Simulation summary

Ba3RuFe2Se9 (space group P-3m1); HSE06; theoretical energy gap: 0.00 eV
NbWMoS6 (space group P3m1), +1.5% uniaxial strain along [11-20]; rVV10; theoretical energy gap: 0.00 eV